DFT results

Within r2SCAN, C₈H₈N₂Br₂ [No. 12] is found to have a r²SCAN energy gap without spin-orbit interaction of 4.12 eV.